## Ti3In [Fm-3m], neutral In-on-Ti antisite (next to 4 In and 4 Ti), 32-atom cell, Ti-rich
r²SCAN results
formation energy: 0.99 eV

## ordered In0.25Ga0.75As [Pmm2], Cu_i^0 defect, 32-atom cell, μi = μi(pure element)
HSE results
remark: doubtful: it includes the strain energy of another functional's geometry
formation energy: 2.16 eV

## In2GaAl3Sb6 [Pm], V_Sb^0 defect (site 5 of 6), 24-atom cell, μi = μi(pure element)
SevenNet-l3i5 (machine-learned potential) results
formation energy: 2.13 eV

## Ta8Mo [I4/mmm], H_i^0 defect, 27-atom cell, μi = μi(pure element)
r²SCAN results
formation energy: -0.52 eV